ZnO:Nb (P6₃mc) with [Nb] = 8.8×10²⁰ cm⁻³ (2.08% of Zn sites) (periodic array of neutral dopants, at the undoped r2SCAN lattice, site symmetry m, no spin-orbit coupling) was studied in LAK on r²SCAN geometries (remark: not checked against measurements; another form is close in energy, and other methods may prefer it), where its mean energy of the third-lowest majority-spin Nb d level in the conduction band (above the valence band edge) equals 4.56 eV, its bottom of the third-lowest majority-spin Nb d level in the conduction band (above the valence band edge) equals 4.16 eV, its top of the third-lowest majority-spin Nb d level in the conduction band (above the valence band edge) equals 4.86 eV, its filling of the third-lowest majority-spin Nb d level in the conduction band equals 0.0 % and its share on Nb of the third-lowest majority-spin Nb d level in the conduction band equals 48 %.